Calculated properties

| Formula | Space group | Case | Functional | Remark | Result |
|---|---|---|---|---|---|
| otherwise hydrogen-terminated Si(110) surface | - | reaction Ga(C2H5)3(g) → Ga(C2H5)2* + C2H5* (dissociative adsorption) at two bonded surface atoms (bare Si and bare Si), 1.25 nm² cell | r²SCAN+rVV10 | this method missed its lab check on barriers; no saddle was found; the barrier from the intact adsorbed state is unknown | E_a (relative to the path's starting point) 0.00 eV |
| the gas-phase reaction V(NHMe)4 → V(NHMe)3 + NHMe | - | - | PBE0-D3(BJ) | not checked against measurements | DH_298 (bond dissociation enthalpy) 298.4 kJ mol⁻¹; reaction entropy change at 298 K, 1 bar 203 J/(mol K) |
| Si(001) with an overlayer of SiO₂ | - | O atom (bonded to 2 Si at 1.62 to 1.64 Å with an angle of 118°; 2.7 Å from the defect's centre; 4.8 Å into the amorphous SiO2 from the interface) at an O vacancy (charge 0; 3.1 Å into the amorphous SiO2 from the interface) in a stack | r²SCAN ΔSCF on HSE06 geometries | atoms' shifts narrowly missed their lab check; one small model of the interface | O 1s CLS vs. mean BE inside defect-free a-SiO₂ -0.51 eV |
| TaBr₄/Al₃Ta(110) (Al-terminated) | - | - | optB88-vdW//rev-vdW-DF2 | the same calculation in rev-vdW-DF2 missed its lab check on binding energies | harmonic free energy of adsorption at 10 Pa and 200 °C -1.89 eV; harmonic free energy of adsorption at 10 Pa and 300 °C -1.59 eV; harmonic free energy of adsorption at 10 Pa and 400 °C -1.30 eV |
| Ru/Co(0001) (single Ru adatom, 0.25 ML O) | - | - | RPBE | functionals disagree on its spin; the added element's arrangement is assumed | adatom–O bond length (shortest) at the most stable site 1.98 Å; height h at the preferred adsorption site, above the top atom of the clean surface 0.60 Å; net atomic charge from Bader analysis at the most stable site 0.51 e; adatom local spin magnetic moment, magnitude, by Hirshfeld analysis at the energetically most favourable site 1.50 Bohr magnetons |
| indium gallium zinc oxide (InGaZnO₄) | P2/m, #10 | hydrogen–tin complex (Hᵢ–Sn_Ga), with its cations ordered, net spin 1 μB at charge +1 and 0 μB at charge 0, in a metastable form at charge 0 | HSE06 | one charge is never the lowest (negative U); the pair isn't bound at some charges; one vibration describes it poorly; such values missed their lab check | HR factor, q = +1, starting at the q = 0 geometry 49; effective phonon energy ħΩ in charge state +1, along the +1/0 configuration coordinate 27 meV; effective phonon energy ħΩ in charge state 0, along the +1/0 configuration coordinate 27 meV; spectral width of the emission at T = 0 K (h⁺ capture, initial q = 0) 0.42 eV |
| gas-phase dissociative electron attachment e⁻ + SnMeI → SnMe⁻ + I | - | - | r²SCAN-D4//ωB97X-D3(BJ) | not checked against measurements | 0 K thermochemical limit for the reaction 1.80 eV |
| intermetallic HfBe₂ | P6/mmm, #191 | r2SCAN structure | r²SCAN | the lattice has imaginary phonons at 295 K in one or more functionals | ρλ along the a axis at constant λ 10.5 ×10⁻¹⁶ Ω m²; c-axis ρ₀λ figure of merit in the constant-mean-free-path approximation 7.02 ×10⁻¹⁶ Ω m²; ρλ (constant λ, from direction-averaged σ) 9.02 ×10⁻¹⁶ Ω m² |
| an isolated pair of neutral C and Co atoms | - | lowest electronic state found, relative to the separate atoms | scalar-relativistic Hartree-Fock | not checked against measurements | pair interaction energy at an interatomic distance of 0.8 Å 53.02 eV; pair interaction energy at an interatomic distance of 0.9 Å 30.49 eV; pair interaction energy at an interatomic distance of 1 Å 18.46 eV; pair interaction energy at an interatomic distance of 1.1 Å 11.93 eV; pair interaction energy at an interatomic distance of 1.2 Å 8.115 eV; pair interaction energy at an interatomic distance of 1.3 Å 5.433 eV |
| the reaction SiI3N(C(CH3)(NCH3))(CH3)* → SiI2N(C(CH3)(NCH3))(CH3)* + I* on Co/Si-terminated CoSi(100) | - | - | harmonic transition-state theory on RPBE//rev-vdW-DF2 | the saddle is mainly another motion than the bond's breaking | log10 of the site-normalized backward rate constant in s⁻¹ at unit coverages, 300 °C -3.5; reactive sticking coefficient at 300 °C (log10) -12.7 |
| W(110) with 3.5×10¹⁴ F/cm² on its terrace | - | etch step *WF4 + *F → WF5(g) (the W is an adatom, and takes F from the terrace), 1.13 nm² cell | r²SCAN+rVV10 | not checked against measurements; the reference surface isn't in its lowest form; the surface rearranged as it relaxed | barrier height 0.88 eV; reverse activation energy from an intermediate 0.16 eV |
| SiN(CH₃)₂ on Ni-terminated δ-Ni₂Si(100), indexed with b < a < c | - | - | r²SCAN+rVV10//rev-vdW-DF2 | the same calculation in rev-vdW-DF2 missed its lab check | E_form using CH₄, NH₃, SiH₄ and H₂ gases as references 0.32 eV |